According to r2SCAN+rVV10, the band of the O-H stretch of weakly hydrogen-bonded OH bonded to Si (one mode per cell) at the reacting site before the step Hf-O-H* + SiMe3(NMe2) → Hf-O-SiMe3* + HNMe2 (earlier: HfCl4 binds at O-H and loses Cl as HCl, then H2O replaces the grafted group's Cl with OH, releasing HCl (three times)) on low-cristobalite SiO2(101) (single-silanol coverage: 4.9 nm⁻²) (1.6 nm² cell) has a mean bond length ⟨r⟩ of the stretching bonds of 0.969 Å, a Cartesian force constant of the bonded pair projected onto the bond axis of 46.8 eV/Å² and a H-bond contact distance between H and O of 2.29 Å.
According to PBEsol ΔSCF on r2SCAN+rVV10 geometries, a surface Pt atom (bonded to 2 H and 9 Pt; 0.1 Å above the adsorbate-free surface's top heavy atom; one of 2 alike) beside reacted SiH3(NiPr2) (split into C6H14NSi (on Pt) and 3 × H (on Pt)) on clean Pt(111) (coverage 0.94 per nm²) (remark: its lab check passed, but had no case like this; other products may be lower) has a Pt 4f7/2 core-level binding energy (CLBE, Fermi-level reference, aligned to one measured peak) of 70.97 eV and a Pt 4f7/2 chemical shift referenced to the substrate's own Pt 4f7/2 line of -0.10 eV.
At the transition-state theory on r2SCAN+rVV10 level, one HCl molecule in GeSe2 in non-crystalline form (remark: not checked against measurements; a learned potential made the glass; uncertain by an order of magnitude or more; a real film may be far more permeable; in some cells the gas only turns or shifts at the saddle, or the barrier is only a lower bound for its path, or a lower path may be missing, or the top is approximate, as no saddle converged, or one of the path's saddles is unconfirmed, so the barrier may be too low) shows a base-10 logarithm of the dilute-gas permeability P in mol/(m s Pa) at 200 °C, median across 5 cells of -20.8 and a base-10 logarithm of the dilute-gas permeability P in mol/(m s Pa) at 400 °C, median across 5 cells of -19.1.
According to r2SCAN+rVV10, the band of the C-H stretch of CH bonded to two C and W (mixed with the C-H stretch of CH bonded to two C and two W; the 3rd highest in wavenumber of 3 such; one mode per cell) at the reacting site after the step aniline → NHPh* + H* (aniline dissociates at a bond to H) on clean W(110) (1.1 nm² cell) (remark: such values missed their lab check in r2SCAN+rVV10; the product may have lower forms) has a wave number (harmonic) of 3042 cm^-1, an anharmonic frequency (Morse estimate) of 2908 cm^-1 and a harmonic freq. (deuterated, H → D) of 2242 cm^-1.
According to PBE0-D3(BJ)/SMD//B3LYP-D4, H3PO4 attack on a Cd(OH)(H2O)2-SH cluster representing CdS with Cd–S bond rupture in aqueous medium (3 further explicit waters, etchant at 1 mol/L, an alternative to the lowest path found, a path on which the metal first binds the new group) (remark: this method missed its lab check; the metal has fewer neighbors than in many solids, so may react far more easily than its film; the metal may hold too few waters; ωB97M-V's barriers on metals are below measured ones) has an overall free-energy barrier ΔG‡ (25 °C, largest climb from the reactants or any earlier minimum) of 62.5 kJ mol⁻¹.
At the optB88-vdW//rev-vdW-DF2 level, Ir(CH2CHCH2)(CO)3(a) → Ir(CO)3(a) + CH2CHCH2(a) on oxygen-precovered iridium (211) at 7.7 O nm⁻² (1.82 nm² cell) (remark: the same calculation in rev-vdW-DF2 missed its lab check on clean surfaces' barriers; the barrier may be too high, as the path starts above the reactants' lowest state; a lower path may have been missed) shows a saddle-point energy with respect to the gaseous reactant of -1.09 eV.
According to optB86b-vdW on r2SCAN geometries, zinc hopping between interstitial positions in hexagonal Zr (zirconium) (space group P63/mmc, hexagonal) (remark: not checked against measurements; a lower path may be missing) has a dissolution energy of Zn at the rate-limiting saddle point (reference: bulk zinc) of 1.91 eV.
According to HSE06 ΔSCF on r2SCAN+rVV10 geometries, an F atom (in F5W; bonded to W; F-W 1.87 Å; one of 2 alike) of reacted WF6 (split into F5W (on Ga and O) and F (on Ga)) on bare β-Ga2O3(010) (coverage 0.73 per nm²) (remark: not checked against measurements; the surface is metastable, as it has a lower form; other products may be lower) has a chemical shift ΔE_b of the fluorine 1s binding energy relative to fluorine bonded to tungsten in WF6 vapour of -2.32 eV.